{"compound": "FeCuSmBaO5", "space_group": "P4mm, No. 99", "method": "PBEsol, harmonic", "ω_max (PBEsol phonons) [cm⁻¹]": 595, "largest imaginary phonon frequency from PBEsol (shown as negative, 0 if none) [cm⁻¹]": 0, "lowest non-acoustic phonon frequency at Γ using the PBEsol functional (negative values denote imaginary modes) [cm⁻¹]": 82}